r2SCAN+rVV10 run on a 2-atom Ag cluster on bare CoSi2(111), ending in a Si-Co-Si trilayer, lowest flat-lying form finished: minimum Ag-Ag interatomic distance in the cluster = 2.80 Å, min. distance to a surface silicon atom = 2.53 Å, total Bader charge of the cluster = 0.10 e, m_s of the cluster (Hirshfeld, net) = 0.0 Bohr magnetons, adhesion energy from a single-point free-cluster reference at the supported geometry (positive if bound) = 4.68 eV